Calculated properties

C2HfNb [R-3m]
functional: r²SCAN
formation enthalpy: -0.94 eV per atom

MgTi2 [P63/mmc]
functional: PBE
remark: doubtful: it includes the strain energy of another functional's geometry
formation enthalpy: 0.29 eV per atom